reaction SiF3N(CH3)2* → N(CH3)2* + SiF3* on Si/Ti-terminated C54-TiSi2(131) (axes a < b < c)
functional: RPBE//rev-vdW-DF2
remark: DFT didn't follow the whole path
activation barrier relative to the adsorbed reactant: 0.45 eV
transition-state energy referenced to the vapor-phase reactant: 0.40 eV

uncovered Al(111) surface, reaction CCTBA → CO* + C11H10Co2O5* (dissociative adsorption), periodic surface cell, 1.10 nm²
functional: rev-vdW-DF2//r²SCAN+rVV10
remark: not checked against measurements; a more strongly bound state lies off this path
pre-reaction adsorption energy, negative when bound: -0.55 eV

α-cristobalite SiO2(101) with 4.9 single silanols per nm², band of the antisymmetric deformation of CH3 bonded to C (4 modes per cell) at the reacting site after the step O-HfCl3* + iPrOH → O-HfCl2(OiPr)* + HCl (earlier: HfCl4 binds at O-H and loses Cl as HCl), 1.6 nm² cell
functional: GGA-PBEsol
remark: such values missed their lab check in r2SCAN+rVV10; another conformer than in r2SCAN+rVV10; the product may have lower forms
intensity-weighted mean harmonic frequency: 1414 1/cm

zinc blende Al0.75Sc0.25N with Hf on 4.17% of the cation sites and C on 4.17% of the anion sites, stress-free, one quasi-random Al34Sc12Hf2C2N46 cell
functional: r²SCAN
remark: not checked against measurements
ΔE relative to wurtzite: 116.8 meV per formula unit

Ni(iPr-dad)2 adsorbed on Ni/Si-terminated NiSi(111) precovered with 2.6 Si per nm², 1.54 nm² cell, iPr-dad: 1,4-diisopropyl-1,4-diazabutadiene
functional: rev-vdW-DF2
remark: this method missed its lab check on clean surfaces
binding energy to the surface (negative if bound): -1.80 eV

the reaction MoO2Cl2* → MoO2Cl* + Cl* on Si-terminated Mo3Si(110) precovered with 14.8 H per nm², 1.35 nm² cell
functional: r²SCAN+rVV10//rev-vdW-DF2
remark: the same calculation in rev-vdW-DF2 missed its lab check on clean surfaces' barriers; the layer rearranges into a higher form than its reference, and a lower one may exist; an adsorbed state may be short-lived
activation barrier relative to the adsorbed reactant: 0.52 eV

amorphous In-Ga-Zn oxide (In:Ga:Zn = 1:3:6), O atom (bonded to 2 Ga and 1 Zn; 3.78 Å from the defect) at an O vacancy (charge +2; the missing O was bonded to 1 In and 3 Zn; nearest metals Zn at 2.0 Å, Zn at 2.0 Å, In at 2.4 Å, Zn at 2.5 Å and Zn at 2.9 Å)
functional: HSE06 on r²SCAN geometries
remark: such values missed their lab check; a learned potential made the glass
NQCC C_Q for ¹⁷O: 4.98 MHz

4H-SiC(0001) (top Si atoms each bonded to one H) after replacing 12.2 H/nm² with Br, 0.98 nm^2 surface supercell
functional: r²SCAN+rVV10
remark: a rebuilt layer, which a real surface needn't reach; from a provisional projection; on the hexagonally stacked one of this polytype's two terraces
initial-state average ICOHP of the back bonds to C left unbroken, for surface Si that gains 1 added Br neighbours: -7.02 eV
final-state average ICOHP of the unbroken back bonds to C of surface Si atoms having 1 added Br neighbors: -7.00 eV

Si–Si hydrolysis of SiH(SiH3)(OH)-SiH3 (silicon cluster model, aqueous, NH3-assisted), 1 M etchant, 3 more waters treated explicitly, associative channel
functional: ωB97M-V/SMD//B3LYP-D4
remark: this method missed its lab check; the change with temperature is unreliable
effective activation Gibbs energy at 80 °C (maximum rise above the lowest preceding minimum, reactants included): 62.8 kJ/mol
log10 k (Eyring, per bond, k in s⁻¹, 80 °C, 1 M etchant): 3.6

MgZn7Se8 [F-43m], Zr(Zn), ordered alloy, Wyckoff position 4b, coordinated by 4 Se at an average distance of 2.47 Å
functional: DD-RSH-CAM
remark: a further charge may be stable
q_max (stable charge states): 2 e
minimum stable charge state: 0.00 e

hexagonal germania, V(Ge), spin-polarized, total moment 1 μB at charge state -3 and 0 μB at charge state -4
functional: HISS
remark: one charge is never the lowest (negative U); an unsure charge correction
mass-weighted displacement ΔQ between charge states -3 and -4: 10.25 amu^½ Å
largest atom displacement on changing charge state, -3/-4: 0.81 angstrom

initially bare α-Al2O3(0001), then modified (O replaced by 2 F: 0.7 per nm²), recoil ejection of AlF from the surface, kick along the outward normal to the group AlF as a whole, which has 2 Al-O and 1 Al-F bonds to the surface and whose Al lies 1.63 Å below the highest atom, 1.37 nm² cell at 0 K
functional: PBEsol on r²SCAN geometries
remark: not checked against measurements
rigid separation energy of neutral AlF from the surface (no atoms relaxed): 10.63 eV